vanadium disilicide (VSi2) (P6_222), decohesion between adjacent (10-11) planes, C40 structure, a corrugated cut whose sides interlock by 0.03 Å, with Si outermost on both sides; PBEsol on rescaled r²SCAN geometries (remark: not checked against measurements; may be of another magnetic state; this cut was chosen for its relaxed work, and a flat one may break fewer bonds); rigid W_sep (both faces together, unrelaxed): 5.33 J/m2; maximum traction under rigid separation (estimated at the r2SCAN peak-traction opening): 36.2 GPa